DFT results

Task: estimate the DFT-r2SCAN result for C4Si (No. 160).
Answer: electron effective mass 0.43 electron masses

Q: What does DFT-r2SCAN give for AgGaSO (No. 7) (P1 order with 50% unlike pairs)?
A: The electron effective mass is 0.19 electron masses.

Q: What does MS1 give for Si7Ge2Sn5 (No. 160) (remark: doubtful: the gap is so narrow that the bands may be inverted)?
A: The electron effective mass is 0.12 electron masses.

Q: What does DFT-r2SCAN give for MgCu2SiSe4 (Pmn21) (+1% uniaxial strain along [010])?
A: The electron effective mass is 0.17 electron masses.

Task: estimate the TM result for In2Al3N5 (C2/m) (+2% biaxial strain in the (001) plane).
Answer: electron effective mass 0.20 electron masses

Task: estimate the MVS result for LuGaB2O6 (No. 148) (+3% biaxial strain in the (0001) plane).
Answer: electron effective mass 0.54 electron masses

Q: What does rVV10 give for C2H6N4O2 (No. 14) (remark: doubtful)?
A: The electron effective mass is 1.82 electron masses.

Task: estimate the DFT-HSE06 result for Ba2SrTa2O8 (No. 166).
Answer: electron effective mass 0.42 electron masses

Task: estimate the TASK result for AgCuMgSiS4 (No. 82).
Answer: electron effective mass 0.32 electron masses

Q: What does r2SCAN+D4 give for C13H10P4O5 (No. 5) (remark: doubtful: the cell isn't fully relaxed)?
A: The electron effective mass is 2.81 electron masses.

Task: estimate the PBEsol+D3 result for C20H10N2 (No. 2) (at 6 GPa).
Answer: electron effective mass 2.30 electron masses

Q: What does DFT (LDA) give for barium hafnium sulfide (BaHfS3) (No. 148)?
A: The electron effective mass is 0.76 electron masses.

Q: What does DFT-HSE06 give for Hf4N2O5 (No. 108)?
A: The electron effective mass is 0.78 electron masses.

Q: What does SG4 give for C6H18Si2S (C2/c)?
A: The electron effective mass is 0.55 electron masses.

Q: What does BLYP give for barium aluminum tantalate (Ba2AlTaO6) (No. 225)?
A: The electron effective mass is 0.87 electron masses.

Q: What does DFT-r2SCAN give for Ba3SnO4 (No. 38) (remark: doubtful: two programs disagree under PBEsol)?
A: The electron effective mass is 1.14 electron masses.

Q: What does DFT-PBEsol give for LiGaSnSe4 (No. 82)?
A: The electron effective mass is 0.18 electron masses.

Q: What does DFT-r2SCAN give for Na5AgAs2S8 (Pm) (+1.5% uniaxial strain along [010]) (remark: doubtful)?
A: The electron effective mass is 0.45 electron masses.

Task: estimate the GLLB-SC result for a nanosheet of magnesium dichloride (MgCl2).
Answer: electron effective mass 0.42 electron masses

Q: What does DFT-PBEsol give for Hg3AsCl2Br (Pm) (remark: doubtful: the gap is so narrow that the bands may be inverted)?
A: The electron effective mass is 0.07 electron masses.

Task: estimate the DFT-HSE06 result for Cs2InH5 (No. 123) (+2% uniaxial strain along [110], other dimensions held).
Answer: electron effective mass 0.42 electron masses

Q: What does DFT-PBEsol give for Ca4ZnSe5 (No. 166)?
A: The electron effective mass is 0.44 electron masses.

Q: What does DFT-r2SCAN give for GaAlPSb (P-4m2)?
A: The electron effective mass is 0.15 electron masses.

Task: estimate the DFT-PBEsol result for ordered Sc0.8In0.2N (No. 87).
Answer: electron effective mass 0.55 electron masses

Q: What does MS2 give for ordered W0.5Mo0.5O3 (No. 160) (-1.5% biaxial strain in the (0001) plane)?
A: The electron effective mass is 0.78 electron masses.

Q: What does r2SCAN+rVV10 give for C8H10N2O6 (No. 1) (at 4.5 GPa) (remark: doubtful)?
A: The electron effective mass is 3.55 electron masses.

Q: What does DFT-r2SCAN give for a nanosheet of tin(II) selenide (SnSe) (remark: doubtful: it relaxed to a cell whose proportions differ from the given one's by over 8%)?
A: The electron effective mass is 0.20 electron masses.

Q: What does DFT-HSE06 give for BaAl2O4 (P6322) (+2.4% biaxial strain in the (0001) plane)?
A: The electron effective mass is 0.44 electron masses.

Task: estimate the DFT-PBEsol result for YGa3B4O12 (No. 155) (at 16 GPa).
Answer: electron effective mass 0.98 electron masses

Q: What does DFT-r2SCAN give for CdZrO3 (R-3)?
A: The electron effective mass is 0.54 electron masses.

Task: estimate the TASK result for SrMg2P2 (No. 139) (on the lattice of BaMg2P2).
Answer: electron effective mass 0.31 electron masses

Task: estimate the SOGGA11 result for FrRb2TaTe4 (I-42m).
Answer: electron effective mass 0.96 electron masses